Calculated properties

## amorphous phase of InGaZnO4 (270 K/ps quench), In atom (bonded to 6 O; 3.83 Å from the defect) at interstitial H (charge -1; as a hydroxyl; nearest metals Zn at 2.4 Å, Ga at 2.4 Å, Ga at 2.8 Å, Ga at 3.4 Å and Ga at 3.6 Å)
r2SCAN meta-GGA results
remark: not checked against measurements; a learned potential made the glass; metals trap two of the electrons, and in HSE06 such forms are almost never as stable as charge +1; includes a lasting rearrangement of the glass; without the cell's charged background, about 0.2 eV higher per unit of positive charge; with the core hole its sign may differ
In 1s binding energy shift without final-state effects, relative to the In average in the defect-free film: -0.77 eV
initial-state indium 1s core-electron binding energy minus that of the same atom without the defect: -0.20 eV